DFT results

At the DD-RSH-CAM level, the nitrogen interstitial (N_{i}) in In4AsP3 in P-43m (alloy with ordered site occupancies) shows a shortest N–P separation, defect charge 0 of 1.62 Å.